Relaxed structures from a DFT study of the gas-phase ligand exchange HfF4 + Al(N(CH3)2)3 → Hf(N(CH3)2)F3 + Al(N(CH3)2)2F

They can include metastable forms and fragments. Learned potentials proposed many of the starting structures.

An intermediate (1 Al, 6 C, 4 F, 18 H, 1 Hf and 3 N atoms, singlet), relaxed in ωB97X-D3(BJ):
33
pbc="F F F"
Hf -2.324 -1.041 -0.335
F -1.608 0.433 1.192
F -3.824 0.069 -0.832
F -3.103 -2.197 1.001
F -2.068 -2.189 -1.854
Al 0.008 0.322 0.407
C -1.537 1.898 -1.353
H -0.819 2.691 -1.628
H -2.321 1.862 -2.126
H -2.018 2.175 -0.406
N -0.86 0.59 -1.238
C -0.221 0.276 -2.521
H -0.972 0.233 -3.328
H 0.28 -0.698 -2.491
H 0.527 1.042 -2.792
C 2.203 0.901 2.111
H 2.156 1.7 2.876
H 1.831 -0.024 2.578
H 3.272 0.742 1.866
N 1.427 1.233 0.931
C 1.887 2.444 0.28
H 1.294 2.651 -0.625
H 2.946 2.361 -0.032
H 1.807 3.33 0.94
C 0.664 -2.445 -0.286
H 0.243 -3.464 -0.301
H 0.734 -2.107 -1.325
H 1.687 -2.503 0.128
N -0.181 -1.549 0.514
C -0.26 -2.077 1.89
H -0.73 -3.073 1.898
H 0.748 -2.17 2.334
H -0.866 -1.42 2.527
